When w-AlN:Lu with Lu at 33.3% of cation sites ((0001) film at -1% biaxial strain, one quasi-random Al32Lu16N48 cell, single domain) is calculated with r2SCAN+rVV10, the e33 (clamped-ion) is -0.55 C/m2, the internal-strain contribution to the piezoelectric constant e33 is 2.42 C/m2 and the C33 at fixed internal atomic coordinates is 380 GPa.

When w-Al0.67Sc0.33N:Ga with Ga at 33.3% of cation sites (stress-free, one quasi-random Sc16Al16Ga16N48 cell, single domain) is calculated with r2SCAN+rVV10, the e33 (clamped-ion) is -0.70 C/m2, the internal-strain contribution to the piezoelectric constant e33 is 2.80 C/m2 and the C33 at fixed internal atomic coordinates is 364 GPa.

When wurtzite AlN ((0001) film at +1% biaxial strain, single domain) is calculated with r2SCAN+rVV10, the e33 (clamped-ion) is -0.38 C/m2, the internal-strain contribution to the piezoelectric constant e33 is 2.07 C/m2 and the C33 at fixed internal atomic coordinates is 453 GPa.

When w-AlN:Sc with Sc at 8.33% of cation sites ((0001) film at -2% biaxial strain, one quasi-random Al44Sc4N48 cell, single domain) is calculated with r2SCAN+rVV10, the e33 (clamped-ion) is -0.57 C/m2, the internal-strain contribution to the piezoelectric constant e33 is 1.88 C/m2 and the C33 at fixed internal atomic coordinates is 483 GPa.

When polar orthorhombic (Pca21) ZrO2 with Al on 3.12% of the cation sites, Sc on 3.12% of the cation sites and compensating vacancies on 1.56% of the O sites (stress-free, one quasi-random Zr30AlScO63 cell, single domain, axis 1 the long one and 3 along the polarization as counted from fluorite) is calculated with r2SCAN+rVV10, the e33 (clamped-ion) is 0.61 C/m2, the internal-strain contribution to the piezoelectric constant e33 is -2.27 C/m2 and the C33 at fixed internal atomic coordinates is 427 GPa.

When polar orthorhombic (Pca21) HfO2 ((001) film at +1% biaxial strain, single domain, axis 1 the long one and 3 along the polarization as counted from fluorite) is calculated with r2SCAN+rVV10, the e33 (clamped-ion) is 0.60 C/m2, the internal-strain contribution to the piezoelectric constant e33 is -2.30 C/m2 and the C33 at fixed internal atomic coordinates is 446 GPa.

When w-AlN:Yb with Yb at 8.33% of cation sites (stress-free, one quasi-random Al44Yb4N48 cell, single domain) is calculated with r2SCAN+rVV10, the e33 (clamped-ion) is -0.45 C/m2, the internal-strain contribution to the piezoelectric constant e33 is 2.17 C/m2 and the C33 at fixed internal atomic coordinates is 440 GPa.

We ran r2SCAN+rVV10 on polar orthorhombic (Pca21) Hf0.5Zr0.5O2 with N on 1.56% of the anion sites and F on 1.56% of the anion sites (stress-free, one quasi-random Hf16Zr16O62NF cell, single domain, axis 1 the long one and 3 along the polarization as counted from fluorite) and found that its e33 (clamped-ion) is 0.62 C/m2, its internal-strain contribution to the piezoelectric constant e33 is -2.00 C/m2 and its C33 at fixed internal atomic coordinates is 439 GPa.

When wz-AlN:Mg,Hf with 8.33% Mg and 8.33% Hf as percentages of all cation sites ((0001) film at +1% biaxial strain, one quasi-random Al40Mg4Hf4N48 cell, single domain) is calculated with r2SCAN+rVV10, the e33 (clamped-ion) is -0.38 C/m2, the internal-strain contribution to the piezoelectric constant e33 is 2.53 C/m2 and the C33 at fixed internal atomic coordinates is 414 GPa.

When polar o-ZrO2 with 6.25% of the cations replaced by La and 1.56% of the O sites left vacant as compensation ((001) film at 0% biaxial strain, one quasi-random Zr30La2O63 cell, single domain, axis 1 the long one and 3 along the polarization as counted from fluorite) is calculated with r2SCAN+rVV10, the e33 (clamped-ion) is 0.61 C/m2, the internal-strain contribution to the piezoelectric constant e33 is -2.29 C/m2 and the C33 at fixed internal atomic coordinates is 408 GPa.

When polar orthorhombic (Pca21) Hf0.5Zr0.5O2 with Te on 3.12% of the cation sites (stress-free, one quasi-random Zr16Hf15TeO64 cell, single domain, axis 1 the long one and 3 along the polarization as counted from fluorite) is calculated with r2SCAN+rVV10, the e33 (clamped-ion) is 0.65 C/m2, the internal-strain contribution to the piezoelectric constant e33 is -1.98 C/m2 and the C33 at fixed internal atomic coordinates is 432 GPa.

We ran r2SCAN+rVV10 on cerium-doped Hf0.5Zr0.5O2 in the polar Pca2_1 phase, Ce on 6.25% of cation sites ((111) film at -1% biaxial strain, one quasi-random Hf15Zr15Ce2O64 cell, single domain, axis 1 the long one and 3 along the polarization as counted from fluorite) and found that its e33 (clamped-ion) is 0.65 C/m2, its internal-strain contribution to the piezoelectric constant e33 is -2.37 C/m2 and its C33 at fixed internal atomic coordinates is 441 GPa.